{"compound": "atomic I adsorbed on Si-terminated PtSi(011) (axes b < a < c) precovered with 6.3 Cl per nm²", "system": "1.58 nm² cell", "method": "r2SCAN+rVV10//rev-vdW-DF2", "remark": "the same calculation in rev-vdW-DF2 missed its lab check on clean surfaces; the surface itself rearranges", "adsorption energy, with more negative values meaning stronger binding [eV]": -1.55, "change in adsorption energy relative to the clean surface (positive = weaker binding) [eV]": 1.34}
{"compound": "gas-phase dissociative electron attachment e⁻ + MnMe(CO)4 → MnMe(CO)3⁻ + CO", "method": "ωB97M-V//ωB97X-D3(BJ)", "remark": "not checked against measurements; the double hybrid and the other functionals disagree", "thermodynamic threshold (T = 0 K) [eV]": -0.27}
{"compound": "amorphous phase of In-Ga-Zn-O with 1:3:6 cation stoichiometry", "system": "O atom (of a hydroxyl; neighbours Zn at 2.03 Å (which has 4 O), Zn at 2.11 Å (5 O), In at 2.28 Å (5 O); H at 1.002 Å; 1.0 Å from the defect) at interstitial H (charge +1; as a hydroxyl; nearest metals Zn at 2.4 Å, Zn at 2.5 Å, Zn at 2.7 Å, Ga at 2.9 Å and In at 2.9 Å)", "method": "r2SCAN ΔSCF", "remark": "a learned potential made the glass; without the cell's charged background, about 0.2 eV higher per unit of positive charge", "O 1s BE shift vs. mean O BE of the defect-free film [eV]": 1.37}
{"compound": "amorphous In-Ga-Zn oxide (In:Ga:Zn = 2:3:1)", "system": "In atom (neighbours O at 2.12, 2.16, 2.20, 2.27 and 2.45 Å; nearest metal Ga at 3.15 Å; 2.01 Å from the defect) with the most spin in its sphere at an O vacancy (charge +1; the missing O was bonded to 2 In and 2 Ga; nearest metals In at 2.0 Å, In at 2.4 Å, Ga at 2.4 Å, Ga at 2.7 Å and Zn at 3.1 Å)", "method": "LAK on r2SCAN geometries", "remark": "a learned potential made the glass; it may ionize in a larger cell; this form is never the stable one in HSE06", "integrated s spin density within the atom's PAW sphere [electrons]": 0.109, "l = 1 projected spin population in the atom's PAW augmentation sphere [electrons]": 0.069, "on-site d spin population (PAW sphere) [electrons]": 0.003}
{"compound": "unpassivated a-Al2O3 slab without adsorbates", "system": "HfCl4 adsorbed on a full inhibitor layer of (dimethylamino)trimethylsilane (bound by SiMe3(NMe2) → SiC4H12N* + CH3*; 0.9 per nm²), 1.11 nm² cell", "method": "transition-state theory on rev-vdW-DF2//r2SCAN+rVV10", "remark": "not checked against measurements; one patch of a glass that a learned potential made; with estimated vibrations", "E_a(molecular desorption, 250 °C) in the Arrhenius rate law [eV]": 2.03, "log10 of the first-order rate constant for molecular desorption in s⁻¹ at 150 °C": -5.6, "log10 of the first-order rate constant for molecular desorption in s⁻¹ at 250 °C": -0.9, "log10 of the first-order rate constant for molecular desorption in s⁻¹ at 350 °C": 2.2}
{"compound": "reaction Rh(EtCp)(chd)* + O* → Rh(cyclo[C(CHCH3)CHCHCHCH])(chd)* + OH* on Rh(211)", "system": "chd: 1,3-cyclohexadiene", "method": "r2SCAN+rVV10//rev-vdW-DF2", "remark": "the same calculation in rev-vdW-DF2 missed its lab check; the slab's lower magnetic state isn't used", "ΔE‡ from the separately adsorbed reactants [eV]": 2.72}
{"compound": "7.6×10²⁰ cm⁻³ Te-doped SiC (polytype 3C, F-43m, Si-site dopant fraction 1.56%)", "system": "periodic array of neutral dopants, at the undoped r2SCAN lattice, no spin-orbit coupling", "method": "r2SCAN meta-GGA", "remark": "not checked against measurements", "free-electron density normalized to the dopant density (n/N_dop)": 2}
{"compound": "gas-phase dissociation TiCl4(OMe2)⁺ → TiCl4⁺ + Me2O", "method": "ωB97M-V//ωB97X-D3(BJ)", "remark": "not checked against measurements", "dissociation energy (T = 0 K) [eV]": 2.03}
{"compound": "zinc-blende SiGe", "system": "O–H defect pair (O_i–H_i), an ordered alloy, charge 0, spin 1/2, about Cs symmetry, nucleus: Ge with 4 Si at 2.40 Å, 3.85 Å from the atom with the most spin", "method": "HSE06 hybrid DFT", "remark": "this charge is never the stable one; the isotropic part lacks core polarization", "⁷³Ge Fermi contact hyperfine interaction [MHz]": -21.4, "uniaxial part (A∥ − A_iso)/2 of the Ge-73 hyperfine tensor [MHz]": -2.54}
{"compound": "amorphous InGaZnO4 with a low mass density of 5.53 g cm⁻³", "system": "Zn atom (bonded to 5 O; 2.40 Å from the defect) at interstitial H (charge +1; as a hydroxyl; nearest metals Zn at 2.4 Å, Ga at 2.6 Å, Ga at 2.6 Å, In at 3.1 Å and Zn at 3.2 Å)", "method": "r2SCAN meta-GGA", "remark": "not checked against measurements; a learned potential made the glass; without the cell's charged background, about 0.2 eV higher per unit of positive charge; with the core hole its sign may differ", "initial-state Zn 1s core-level binding energy shift relative to the Zn average in the defect-free film [eV]": 0.14, "initial-state zinc 1s core-electron binding energy minus that of the same atom without the defect [eV]": 0.45}
{"compound": "I atom loss from gaseous SiI4 to form SiI3", "method": "PBE0-D3(BJ)//ωB97X-D3(BJ)", "remark": "not checked against measurements", "D_0 [eV]": 2.77}
{"compound": "2H-WSe2 (P63/mmc) containing 2.0×10²¹ cm⁻³ substitutional As_Se defects (6.25% of Se sites)", "system": "bulk layered crystal, periodic array of neutral dopants, at the undoped r2SCAN+rVV10 lattice, no spin-orbit coupling", "method": "HSE06 on r2SCAN+rVV10 geometries", "remark": "not checked against measurements", "doping-induced shift of the lowest level of the split valence band edge (minority spin) [eV]": -0.703, "lowest E_v sublevel spectral weight (minority spin) [%]": 16, "shift due to doping of the second-lowest minority-spin level arising from the splitting of the valence band maximum (VBM) [eV]": 0.402, "minority-spin spectral weight carried by the second-lowest level arising from the splitting of the valence band maximum (VBM) [%]": 83}